{"compound": "clean (111) facet of Cu", "system": "reaction C2H3O2* + H2O → AcOH + OH* at a full inhibitor layer of acetic acid (bound by AcOH → C2H3O2* + ½ H2; 6.7 per nm²), 1.48 nm² of surface per supercell", "method": "r2SCAN+rVV10", "Bader atomic charge of the H atom taking part in the reaction, at the transition state [e]": 0.66}
{"compound": "a shorted capacitor of wurtzite AlN (0001) between Al(111) electrodes", "system": "10 cation planes thick, fcc Al strained to fit the film, abrupt single-domain model", "method": "PBEsol with a finer k-mesh on r2SCAN+rVV10 geometries", "remark": "the same calculation in r2SCAN+rVV10 missed its lab check; an electrode reconstructed; includes any change in the interface's bonding", "electron barrier with polarization pointing away from the electrode minus that with it pointing toward the electrode [eV]": -0.08}